BaPtBi [P$\bar{6}$m2, No. 187], $\mathrm{La_{Ba}}$, 1 in 8; r2SCAN; unit-cell parameter a: 4.716 Å; lattice parameter c: 4.770 Å; ⟨d$_{NN}$⟩ (dopant site, 12-fold coordination): 3.562 Å; ΔV/V (per-atom volumes): -1.799 %